{"compound": "C₁₄H₁₂O₈S₄", "space_group": "No. 2", "system": "at p = 1.5 GPa", "method": "rVV10", "harmonic mean of the directional hole effective masses [m₀]": 1.799}
{"compound": "CBr₄N₂S₃", "space_group": "No. 33", "method": "HSE06+D3(BJ)", "remark": "doubtful", "harmonic mean of the directional hole effective masses [m₀]": 2.741}
{"compound": "Sc₅In₂N₇", "space_group": "No. 12", "system": "C2/m-ordered, unlike-pair fraction 38%", "method": "r2SCAN meta-GGA", "harmonic mean of the directional hole effective masses [m₀]": 0.894}
{"compound": "Ga₅AlP₂Sb₄", "space_group": "No. 5", "system": "ε_biax = -2.4% in the (001) plane", "method": "DFT (PBEsol)", "harmonic mean of the directional hole effective masses [m₀]": 0.115, "strain energy Es [meV atom⁻¹]": 9.797, "direction-averaged in-plane stress σip (positive for tension) [GPa]": -2.571}
{"compound": "layered LiCrO2", "space_group": "R-3m", "system": "+1.6% uniaxial strain along [0001], other dimensions held", "method": "DFT (PBEsol)", "remark": "not the ground state; doubtful", "harmonic mean of the directional hole effective masses [m₀]": 3.700}
{"compound": "CIAs", "space_group": "Pmmn", "method": "r²SCAN+D3(BJ)", "harmonic mean of the directional hole effective masses [m₀]": 1.397}
{"compound": "ZrPtS4", "space_group": "P-1", "method": "DFT-LDA", "harmonic mean of the directional hole effective masses [m₀]": 0.856}
{"compound": "Ca2OPo", "space_group": "P4/nmm", "method": "DFT (PBEsol)", "remark": "doubtful", "harmonic mean of the directional hole effective masses [m₀]": 0.566}
{"compound": "Na2TaBiO6", "space_group": "R3", "method": "SOGGA", "harmonic mean of the directional hole effective masses [m₀]": 3.719}
{"compound": "CClN", "space_group": "No. 59", "system": "keeping the CBrN lattice", "method": "rev-vdW-DF2", "remark": "doubtful", "harmonic mean of the directional hole effective masses [m₀]": 4.345}
{"compound": "PbGe₂Br₆", "space_group": "No. 12", "method": "mTASK", "remark": "doubtful", "harmonic mean of the directional hole effective masses [m₀]": 1.294}
{"compound": "monoclinic aluminum orthoniobate", "system": "uniaxial strain ε = +0.8% along [010]", "method": "DFT (PBEsol)", "remark": "doubtful", "harmonic mean of the directional hole effective masses [m₀]": 2.872}